diamond cubic Si (Fd-3m), Cu on Si's site, charge +1, spin 1, about C3v symmetry, nucleus: Si with 4 Si at 2.35 to 2.39 Å, 3.87 Å from the atom with the most spin, mean of 3 alike by HSE (remark: the ground state is unsure) → Voronoi spin population of the atom 0.016 electrons, net s-electron spin within the atom's projector augmented-wave sphere 0.001 electrons, p-projected spin magnetization within the atom's PAW sphere 0.007 electrons
amorphous In-Ga-Zn oxide (In:Ga:Zn = 1:3:2), O atom (bonded to 1 In and 2 Ga; 2.89 Å from the defect) at an O vacancy holding one H (charge -1; as H on metal; the missing O was bonded to 3 Ga; nearest metals Ga at 1.4 Å, In at 2.1 Å, Zn at 2.4 Å, Ga at 3.3 Å and Ga at 3.4 Å) by LAK on r2SCAN geometries (remark: such values missed their lab check; a learned potential made the glass; metals trap two of the electrons, and in HSE06 such forms are almost never as stable as charge +1) → C_Q(¹⁷O) -5.17 MHz
non-crystalline In–Ga–Zn oxide with [In]:[Ga]:[Zn] = 1:4:1, Ga atom (neighbours O at 1.83, 1.85, 1.88 and 1.89 Å; nearest metal Ga at 3.02 Å; 4.37 Å from the defect) at an O vacancy holding one H (charge 0; as H on metal; the missing O was bonded to 2 Ga and 1 Zn; nearest metals Ga at 1.8 Å, Ga at 2.0 Å, Zn at 2.1 Å, Ga at 2.9 Å and Ga at 3.6 Å) by r²SCAN (remark: a learned potential made the glass; it may ionize in a larger cell; this form is never the stable one in HSE06) → s-channel spin population in the atom's projector augmented-wave sphere 0.012 electrons, p-projected spin density integrated over the atomic PAW sphere 0.006 electrons, local d spin magnetization in the PAW sphere 0.001 electrons
zinc-blende GeSi (F-43m), Gd at the Ge position by r2SCAN with HSE06 band edges (remark: this method missed its lab check) → maximum stable charge state 1 e, lowest stable charge state q -1 e
AlMe3 adsorbed on hydroxylated tetragonal SrTiO3(001), SrO-ended, with 3.3 OH that bridge two Sr and 3.3 lattice OH per nm², adsorbed as the whole molecule, 0.83 per square nanometre by ωB97M-V//r2SCAN+rVV10 (remark: not checked against measurements; the real surface's reconstruction is left out; the surface is metastable, as it has a lower form; a bond of the surface opens) → adsorption energy referenced to half a gas-phase Al2Me6 dimer -2.11 eV
SiF4_ads → SiF3_ads + F_ads on silicon-terminated TiSi2(111) with the C54 structure by r2SCAN+rVV10//rev-vdW-DF2 (remark: not checked against measurements) → energy change of the surface reaction, each species adsorbed on its own -0.01 eV
wurtzite-type AlN with calcium substituted on 8.33% and titanium on 8.33% of the cation sites, (0001) film, biaxial strain ε = -1%, one Al40Ca4Ti4N48 quasirandom cell, no domain walls by DFT-LDA (remark: the same calculation in r2SCAN+rVV10 missed its lab check) → effective piezoelectric coefficient d33,f of a clamped film along the film normal 5.25 pm/V
TiN (Fm-3m), solute Mn atoms, chemical potentials bounded by the elemental phases or spontaneous vacancy formation, competing compounds not considered by r²SCAN (remark: not checked against measurements) → Ti-rich equilibrium activation enthalpy of interstitial diffusion, with its most stable site as the zero of energy 6.04 eV, N-rich equilibrium activation enthalpy of interstitial diffusion, with its most stable site as the zero of energy 8.26 eV
process GeFCl3(g) + e⁻ → GeFCl2(g) + Cl⁺(g) + 2e⁻ by PBE0-D3(BJ)//ωB97X-D3(BJ) (remark: not checked against measurements) → 0 K thermochemical threshold energy 16.76 eV
Na interstitial in a-Ti37Al27C36, initially placed in the largest voids and relaxed, averaged over sites by RPBE on r2SCAN geometries (remark: not checked against measurements; a learned potential made the glass; the glass settled further at some sites) → incorporation energy with respect to bulk Na 1.94 eV
amorphous Al2O3 between TiN(001) electrodes with 5.2 more O per nm², added Al atom (bonded to 5 O at 1.84 to 2.02 Å and 1 N at 2.04 Å; 2.0 Å into the amorphous Al2O3 from the electrode's outer plane) at Al on Ti's site (2.0 Å into the amorphous Al2O3 from the electrode's outer plane) in a stack by PBEsol ΔSCF on r2SCAN geometries (remark: atoms' shifts narrowly missed their lab check; one small model of the interface; the stack has a lower, rebuilt form; includes a wider rearrangement of the stack; atoms move off their sites; the shift's zero is unsure by a few tenths of an eV; the frozen core made Al's shifts 12% off in test molecules) → Al 2p core-level shift relative to the mean binding energy 3 to 5.5 Å from the metal in defect-free amorphous Al2O3 -0.07 eV, initial-state binding-energy shift ΔE_init of Al 2p w.r.t. the site average in pristine a-Al2O3 at a distance of 3 to 5.5 Å from the metal 0.38 eV, final-state component of the Al 2p CLS vs. the mean line in defect-free a-Al2O3 at 3–5.5 Å from the metal -0.45 eV
gaseous SiFBr2⁻, singlet, anion of: dibromofluorosilyl radical by ωB97X-D3(BJ) → stockholder (Hirshfeld) charge on Si -0.01 e, stockholder (Hirshfeld) charge on F -0.27 e, Hirshfeld partial charge on each bromine atom -0.36 e
gas-phase ligand exchange between Zn(CH3)2 and Si2H6 to form ZnH(CH3) and CH3SiH2SiH3 by ωB97M-V//ωB97X-D3(BJ) (remark: not checked against measurements) → enthalpy change from reactants to products at 298 K -13.2 kJ mol⁻¹, ΔG_rxn (100 °C, 1 bar) -14.5 kJ mol⁻¹, ΔG_rxn (200 °C, 1 bar) -15.1 kJ mol⁻¹, ΔG_rxn (300 °C, 1 bar) -15.9 kJ mol⁻¹, ΔG_rxn (400 °C, 1 bar) -16.6 kJ mol⁻¹
aqueous cleavage of the Si-O bond of Si(CH3)3-OSi(OH)3 (a cluster model of a silylated oxide or low-k film) by H3PO4 with H3O⁺, reactants plus 3 explicit H2O, preformed etchant complex conc. 1 M, direct non-adduct route by ωB97M-V/SMD//B3LYP-D4 (remark: this method missed its lab check) → Gibbs free energy barrier at 25 °C (largest rise from the reactants or any preceding minimum) 92.3 kJ mol⁻¹, log10 of the reaction rate per bond in 1/s from the Eyring equation at 25 °C with the preassociated etchant complex at 1 M -3.4
a shorted capacitor of polar (Pca21) HfO2 (001) between Hf(0001) electrodes, 8 cation planes thick, hcp Hf strained to fit the film, abrupt single-domain model, polarization counted from cubic fluorite by r2SCAN+rVV10 (remark: not checked against measurements; the electrode is strained by up to 5.6%) → zero-field out-of-plane polarisation of the structure at the film centre, referenced to the cubic fluorite phase 59.5 μC/cm2, mid-film electric displacement 60.6 μC/cm2, mid-film strain along the film normal, referenced to bulk with identical in-plane lattice constants -0.2 %
gas-phase reaction Al(N(CH3)2)2(MeCp) → AlH(N(CH3)2)(MeCp) + CH3NCH2 by ωB97M(2)//PBE0-D3(BJ) (remark: not checked against measurements) → molar enthalpy of reaction at 298 K 144.2 kJ mol⁻¹
a-Al2O3 with a surface OH coverage of 7.2 per nm², reaction O-H* + MoCl5 → O-MoCl4* + HCl at a full inhibitor layer of butyltrihydroxysilane (bound by Si(nBu)(OH)3 + OH* → SiC4H11O3* + H2O; 3.6 per nm²), less one molecule per cell,, surface cell area 1.11 nm² by optB88-vdW//r2SCAN+rVV10 (remark: not checked against measurements; a product has no bond to the surface, and might desorb; one patch of a glass that a learned potential made; the reference layer relaxed to a lower form; the slab has a lower form) → final-state energy with products adsorbed, relative to reactants at infinite separation -1.68 eV
silanol-terminated SiO2 (α-cristobalite, (101) face) with 4.9 single ≡Si–OH sites per nm², surface O atom (bonded to 2 Si, and to Ru of the adsorbate; 2.1 Å below the adsorbate-free surface's top heavy atom) beside the adsorbed product of the step O-Ru(C5H5)* + H2 → O-RuH* + CpH (earlier: RuCp2 binds at O-H and loses Cp as CpH), 0.61 nm⁻² coverage by HSE06 ΔSCF on r2SCAN+rVV10 geometries (remark: its lab check passed, but had no case like this; the product may have lower forms) → O 1s binding energy (referenced to the vacuum level of the adsorbate-free surface, calibrated to one measured line) 537.88 eV, O 1s core-level shift with respect to the substrate line -0.08 eV
polar orthorhombic (Pca21) HfO2 with Al on 6.25% of the cation sites and compensating vacancies on 1.56% of the O sites, in-plane lattice fixed to the polar phase's (001) plane at -3% biaxial strain, most stable orientation of this phase, one Hf30Al2O63 special quasirandom structure by DFT-LDA (remark: not checked against measurements) → ΔE vs. polar Pca21 film -58.8 meV per formula unit
bare monoclinic HfO2(-111), reaction SiMe2(NMe2)2 → SiMe2(NMe2)* + NMe2* (dissociative adsorption), 1.31 nm² supercell by RPBE//r2SCAN+rVV10 (remark: not checked against measurements) → reactant adsorption energy (negative if bound) 0.53 eV, reaction energy from separated reactants to product 0.86 eV, reaction energy at the most stable site found, from separated reactants to product -0.34 eV
Ni(iPr-amd)2 adsorbed on Ni-terminated δ-Ni2Si(100) (axes b < a < c), iPr-amd: N,N'-diisopropylacetamidinate by r2SCAN+rVV10//rev-vdW-DF2 (remark: the same calculation in rev-vdW-DF2 missed its lab check on binding energies) → harmonic ΔG_ads at 200 °C, 10 Pa -1.87 eV, harmonic ΔG_ads at 300 °C, 10 Pa -1.50 eV, harmonic ΔG_ads at 400 °C, 10 Pa -1.14 eV
one Bi atom on free-standing graphene with a six-atom hole (one ring) whose 6 rim atoms each carry one H by RPBE on r2SCAN+rVV10 geometries (remark: not checked against measurements; assumes that the spin changes freely) → Eb for penetration through the sheet, from the landing site 1.95 eV
β-Si3N4 (P6_3/m), B at the Si position adjacent to C at the N position, charge +1, spin 1/2, on the N site with 3 Si at a mean 1.73 Å, about C1 symmetry, nucleus: N with 3 Si at 1.73 to 1.74 Å, 2.77 Å from the atom with the most spin by r2SCAN on HSE06 geometries (remark: in a test radical the isotropic part was over 25% off the all-electron value) → isotropic part of the nitrogen-14 hyperfine tensor 10.3 MHz, dipolar hyperfine coupling T of ¹⁴N (A∥ = A_iso + 2T) 2.55 MHz
gaseous SnCl3(NEt2), name: trichloro(diethylamido)tin by PBE0-D3(BJ)//ωB97X-D3(BJ) (remark: not checked against measurements) → vertical ionization potential 8.62 eV, vertical electron affinity (VEA) 0.56 eV, AEA 1.93 eV, vertical detachment energy of the anion 3.11 eV